amorphous HfO2 with 6.7 OH per nm², HfCl4 adsorbed on a full inhibitor layer of octylphosphonic acid (bound by OctPO3H2 + OH* → PC8H17O3* + H* + H2O; 5.0 per nm²), 1.19 nm² cell | ωB97M-V//r2SCAN+rVV10 (remark: not checked against measurements; one patch of a glass that a learned potential made; the reference layer relaxed to a lower form) | energy of molecular adsorption, with negative values meaning bound -0.41 eV